Computed values

CaRuZn₃ (space group Cmcm) / DFT-r2SCAN / interband ε2 (3 eV): 13 / interband ε2 (5 eV): 5.1
LaSc2Ag (space group P4/mmm) / DFT-r2SCAN / interband ε2 (3 eV): 7.9 / interband ε2 (5 eV): 4.8